Simulation summary

LuN2Nb (space group P63/mmc, hexagonal)
functional: PET-OMAD-S (machine-learned potential)
V/N: 11.3 Å3/atom